Calculated properties

RhNi3 (Pmmn) by DFT-LDA => density of states within about 0.2 eV of the Fermi level 1.553 states/eV per atom, spin polarisation near the Fermi level -50.12 %, largest spin moment on one atom 0.767 μB